Calculated properties

Task: estimate the DFT-PBE result for Be₂Cd₂Se₃Te (space group Pmm2).
Answer: Debye temperature from elastic constants 251.6 K

Task: estimate the DFT-PBE result for ZrWSe5 (space group I4mm) (at 1.5 GPa).
Answer: atomic volume 39.5 Å³ per atom

Q: What does DFT-PBE give for wurtzite BeS?
A: The atomic volume is 14.6 Å³ per atom.

Q: What does HSE06@PBE give for CaF₄Sr (space group P4/nmm)?
A: The computed minimum direct energy gap is 7.618 eV.